Simulation summary

| Crystal | Case | Theory | Remark | Ce segregation energy relative to the film center, negative when favorable [eV per Ce] |
|---|---|---|---|---|
| unsupported 6-cation-layer ZrO2 (001) slab cleaved from the monoclinic P21/c phase | 2×1 lateral cell (54 Å²), no adsorbates, 1 substitutional Ce at Zr sites, dopants in cation layer 1 from the surface | PBEsol on r2SCAN+rVV10 geometries | the same calculation in r2SCAN+rVV10 missed its lab check | -0.789 |
| a free-standing (100) film of 6 cation layers cut from polar orthorhombic (Pca21) HfO2 | polar axis c, 1×2 cell, bare, doped with 1 Ce for Hf per 51 Å² cell, dopants in the second cation layer | one-shot HSE06 on r2SCAN+rVV10 orbitals and geometries | the same calculation in r2SCAN+rVV10 missed its lab check | -0.079 |